First-principles data

With r2SCAN+rVV10, we obtain for Co1 Ni1 Sb6 (#12) a volume of 23.4 Å³/atom.
With DFT (r2SCAN), we obtain for Ga1 O3 Sn1 (#162) a shear modulus of 41 GPa and an elastic modulus of 109 GPa.
With DD-r2SCANH with spin-orbit coupling, we obtain for Ag1 In1 O8 W2 (#13) a smallest vertical gap relative to the band gap Eg, both from DD-r2SCANH of 0.07 eV.
Calculations on Rb2SnO2S (Cmcm) with r2SCAN+rVV10, without spin-orbit coupling, over all directions yield a conduction-band effective mass of 0.39 m_e.
With DFT (r2SCAN), we obtain for the (110) Al2 Y1 surface (#227) an electron work function of 3.94 eV.
Calculations on the (100) Fe1 Ga8 Zr2 surface (#123) with DFT (r2SCAN) yield a surface energy of 1.14 J/m^2.
With r2SCAN, without spin-orbit coupling, over all directions, we obtain for Cd1 Se4 Zn3 (#215) a conduction-band effective mass of 0.13 m_e.
With r2SCAN+U+rVV10, we obtain for trirutile Ta2VO6 a formation enthalpy of -3.02 eV atom⁻¹.
Calculations on I_As in As1 Ga1 with a hydrogen-like model (on r2SCAN's band mass) (remark: a hydrogen-like estimate) yield a donor level below the CBM (HSE06) of 0.01 eV and a min(ET − EV, EC − ET) for the deepest defect level in HSE06 of 0.02 eV.
Calculations on alpha-Bi2Te3 with evGW0 yield a calculated electronic band gap of 0.96 eV. Measurements on Bi2Te3 (R-3m) find a band gap of 0.15 eV (0 K).
With DFT (r2SCAN), we obtain for the (115) Nb2 Pd1 Ta2 surface (#69) an electron work function of 4.59 eV.
Calculations on Al4 O8 Ti1 (#12) with DFT (r2SCAN) yield a volume of 10.2 Å³/atom.
Calculations on the (01-15) Ag1 Hf4 N3 surface (#166) with DFT (r2SCAN) yield an electron work function of 3.24 eV.
With DFT (r2SCAN), we obtain for ThSc2 (R-3m) a formation enthalpy of 0.03 eV atom⁻¹.
Calculations on Ca7 Cr1 Mg24 O32 (#12) with r2SCAN0 (remark: the magnetic order is undecided) yield a total magnetic moment per atom of 0.06 Bohr magnetons per atom.
Calculations on Sc17OsMo3O36 (P1) with DFT (r2SCAN) yield a calculated electronic band gap of 0.33 eV.
With DFT (r2SCAN), we obtain for the (10-10) surface of Ti2Be3Zn (P63/mmc) a hydrogen adsorption energy calculated with the r²SCAN functional of -1.13 eV, an OH adsorption energy (r2SCAN) of -2.389 eV and a r2SCAN adsorption energy of H relative to that of OH of 1.25 eV.
With DFT (r2SCAN), we obtain for K2 Se5 Sn2 (#15) a total magnetic moment per atom of 0.00 Bohr magnetons per atom.
Calculations on the (111) Al1 Sc2 Zn2 surface (#65) with DFT (r2SCAN) yield an electron work function of 3.71 eV.
Calculations on Al4 Ge2 Ni1 Sc2 (#139) with r2SCAN+rVV10 yield a shear modulus of 67 GPa and an elastic modulus of 166 GPa.
With r2SCAN+rVV10, we obtain for the (01-1) Bi1 O4 Zr1 surface (#2) a surface energy of 0.92 J/m^2.
With HSE06+D3, we obtain for Ca3TeO6 (P21/c) a total magnetic moment per atom of 0.00 Bohr magnetons per atom.
With hybrid DFT (HSE06), we obtain for RhSbSe (P213) a calculated electronic band gap of 1.22 eV.
With r2SCAN+rVV10, we obtain for Cu2 Ge1 Hg1 S2 Te2 (#5) a formation enthalpy of -0.23 eV atom⁻¹.